With r2SCAN+rVV10 shifted to the HSE06 gap, we obtain for CsCaSmCl6 [P-31c] (remark: 4f levels left out) an energy at which direct absorption first reaches 1 per micrometre of 6.83 eV, a theoretical E_onset − E_g of 0.03 eV, an energy at which direct absorption first reaches 10 per micrometre of 6.90 eV, a direct contribution to the absorption coefficient at 589 nm of 0.00 per μm and an ideal PCE at 0.5 μm absorber thickness (direct transitions only) of 0.0 %.
Calculations on PdO2 [R-3m] with r2SCAN+rVV10 shifted to the HSE06 gap yield an energy at which direct absorption first reaches 1 per micrometre of 3.14 eV, a theoretical E_onset − E_g of 0.41 eV, an energy at which direct absorption first reaches 10 per micrometre of 3.29 eV, a direct contribution to the absorption coefficient at 589 nm of 0.00 per μm and an ideal PCE at 0.5 μm absorber thickness (direct transitions only) of 2.7 %.